[DFT (r2SCAN)] AgGeSn2Ta2TiZn (No. 129): V/N = 18.4 Å^3/atom
[DFT (r2SCAN)] CrRu2 (No. 63): enthalpy of formation = 0.12 eV/atom
[HSE06+D3] Tl4In2Se5 (P31m): V/N = 30.3 Å^3/atom
[r2SCAN+U] Fe4O12Pt3 (No. 194): magnetic moment per atom = 0.00 μB/atom